Compound & Symmetry & Case & Theory & Surface energy γ [J m⁻²] \\
\hline
orthorhombic TlNiY & Pmma, no. 51 & (101) surface, non-spin-polarized & r2SCAN & 1.12 \\
tetragonal TaRbN$_{2}$ & P4/nmm, no. 129 & (001) surface & r2SCAN+rVV10 & 0.27 \\
Mn7Fe5Ge6 & Amm2 & (110) surface & r2SCAN & 1.45 \\
AcBiO2Te & Cmcm & (130) surface & r2SCAN+rVV10 & 0.84 \\